Computed values

According to SCAN+rVV10, a neutral selenium antisite on the tin site (site 2 of 2) in tantalum titanium tin selenide (TaTi2Sn2Se10) (P3m1) (45-atom cell) has a density of states within about 0.4 eV of the Fermi level of 0.291 states/eV per atom.

At the MACE-MPA-0 (machine-learned potential) level, the (110) surface of Y-Ag-Ga compound Y8Ag2Ga (C2/m) (9.8 Å film) shows a surface energy of 1.02 J/m².

According to HLE16, a sheet of bismuth telluride (Bi2Te3) has an electron affinity of 5.06 eV.

According to DFT (LDA), the (001) surface of Nb-Ga compound NbGa (I4_1/amd) (9.8 Å film) has a density of states within about 0.2 eV of the Fermi level of 0.414 states/eV per atom.